monoclinic HfNb31Ge15B [No. 8]; r2SCAN; shear modulus: 101 GPa; Young's modulus: 256 GPa
orthorhombic Pt3Bi2Sb (platinum bismuth antimonide) [No. 63]; PBEsol; shear modulus: 32 GPa; Young's modulus: 90 GPa
triclinic K2BiS2 (potassium bismuth sulfide) [No. 2]; r2SCAN+rVV10; shear modulus: 9 GPa; Young's modulus: 22 GPa
triclinic Ba3GaSe5 (barium gallium selenide) [No. 2]; r2SCAN+rVV10; shear modulus: 14 GPa; Young's modulus: 37 GPa